FePdSnPb3 (space group C2)
functional: PBE
remark: doubtful: it includes the strain energy of another functional's geometry
formation energy: 0.05 eV/atom

MgZn<sub>2</sub>O<sub>3</sub> (space group Cmc2<sub>1</sub>, No. 36)
functional: SevenNet-0+D3(BJ) (machine-learned potential)
formation energy: -1.90 eV/atom

Sr2PbO4-type cadmium orthostannate
functional: PBE+D3
remark: doubtful: it includes the strain energy of another functional's geometry
formation energy: -1.41 eV/atom

NbMoS<sub>3</sub> (space group P2<sub>1</sub>/m, No. 11)
functional: PBE
formation energy: -0.94 eV/atom